Computed values

At the DD-PBE0 on HSE06 geometries level, the point defect Ag_Ga in InGaZnO4 (#10) (Ga and Zn ordered in rows, charge +1, spin 1/2, about Cs symmetry, nucleus: Zn with 4 O at 1.95 to 1.99 Å, 1.99 Å from the atom with the most spin, mean of 2 alike) (remark: the isotropic part lacks core polarization) shows a ⁶⁷Zn isotropic hyperfine interaction A_iso of -13.9 MHz and a ⁶⁷Zn anisotropic hyperfine constant b (A∥ = a + 2b) of 2.17 MHz.
At the r²SCAN on HSE06 geometries level, the N_O-N_O complex in wurtzite ZnO (#186) (charge +1, spin 1/2, about C1 symmetry, nucleus: Zn with 3 O at 1.95 to 2.00 Å and 1 Zn at 2.57 Å, 5.25 Å from the atom with the most spin) (remark: this charge is never the stable one; the isotropic part lacks core polarization) shows a ⁶⁷Zn isotropic hyperfine interaction A_iso of 37.3 MHz and a ⁶⁷Zn anisotropic hyperfine constant b (A∥ = a + 2b) of 0.86 MHz.